DFT results

Ga atom inserted into amorphous SiO<sub>2</sub>, Fermi level at mid-gap; PBEsol on r2SCAN geometries (remark: not checked against measurements; a learned potential made the glass); preferred charge state 1 e
hexagonal GaN (P6<sub>3</sub>mc, no. 186), Cu_i at the mixed-type threading dislocation (b = a+c), Burgers vector 1/3⟨11-23⟩, line along [0001], glide plane (1-100), lowest core structure found, one defect per 10.4 Å of line; HSE06 on r2SCAN geometries (remark: not checked against measurements); thermodynamically stable defect charge state at the core, midgap Fermi level 1 e; stable q (bulk site, E<sub>F</sub> − E<sub>V</sub> = E<sub>g</sub>/2) 1 e; (+1/-1) transition level above the bulk valence band maximum for the defect at the dislocation core 1.89 eV
an extra Cs atom in organosilicate glass (SiCOH) with CH2 as a quarter of its bridges, Fermi level at mid-gap; PBEsol on r2SCAN geometries (remark: not checked against measurements; the glass is a bond-switching model); preferred charge state 1 e
an extra Li atom in amorphous silicon oxycarbide with 9% C and no H, Fermi level at mid-gap; HSE06 on r2SCAN geometries (remark: not checked against measurements; the glass is a bond-switching model); preferred charge state 1 e
Fe atom inserted into amorphous SiO<sub>2</sub>, Fermi level at mid-gap; PBEsol on r2SCAN geometries (remark: not checked against measurements; a learned potential made the glass); preferred charge state 1 e
one Ca interstitial in hydrogenated amorphous silicon carbide, a-SiC:H, at 42% H, Fermi level at mid-gap; HSE06 on r2SCAN geometries (remark: not checked against measurements; the glass is a bond-switching model; no lower charge was tried); preferred charge state 0.00 e
Li atom inserted into amorphous Zn<sub>2</sub>SiO<sub>4</sub>, Fermi level at mid-gap; DD-PBE0 on r2SCAN geometries (remark: not checked against measurements; a learned potential made the glass); preferred charge state 1 e
added Ba atom in a-SiCN:H (H content 39 at.%), Fermi level at mid-gap; DD-PBE0 on r2SCAN geometries (remark: not checked against measurements; the glass is a bond-switching model; no lower charge was tried); preferred charge state 0.00 e
interstitial Mg atom in Si-rich hydrogenated amorphous silicon nitride (a-SiN:H) containing 13 at.% H, Fermi level at mid-gap; PBEsol on r2SCAN geometries (remark: not checked against measurements; the glass is a bond-switching model; no lower charge was tried); preferred charge state 0.00 e
one Mg interstitial in hydrogenated amorphous silicon carbide, a-SiC:H, at 42% H, Fermi level at mid-gap; r2SCAN+rVV10 on r2SCAN geometries (remark: not checked against measurements; the glass is a bond-switching model; no lower charge was tried); preferred charge state 0.00 e
Ba atom inserted into amorphous Si<sub>3</sub>N<sub>4</sub>, Fermi level at mid-gap; PBEsol on r2SCAN geometries (remark: not checked against measurements; a learned potential made the glass; no lower charge was tried; the guest binds to a flaw of the glass in some cells; this method may prefer other sites); preferred charge state 0.00 e
isolated Ga atom dissolved interstitially in a-C:H (H atomic fraction 36%), Fermi level at mid-gap; PBEsol on r2SCAN geometries (remark: not checked against measurements; the glass is a bond-switching model; no lower charge was tried; charge or spin leaves the guest in some cells); preferred charge state 0.00 e
single Sn impurity in carbon-doped silicon oxide (SiCOH) with 25% CH<sub>2</sub> bridging, Fermi level at mid-gap; r2SCAN (remark: not checked against measurements; the glass is a bond-switching model; no lower charge was tried); preferred charge state 0.00 e
an extra Rb atom in hydrogenated amorphous silicon carbonitride (SiCN:H) with 39% H, Fermi level at mid-gap; HSE06 on r2SCAN geometries (remark: not checked against measurements; the glass is a bond-switching model); preferred charge state 1 e
an extra Mg atom in amorphous LaAlO3, Fermi level at mid-gap; r2SCAN (remark: not checked against measurements; a learned potential made the glass); preferred charge state 2 e
an extra Cu atom in porous organosilicate glass (SiCOH) with two methyl groups to three Si, Fermi level at mid-gap; r2SCAN (remark: not checked against measurements; the glass is a bond-switching model); preferred charge state 1 e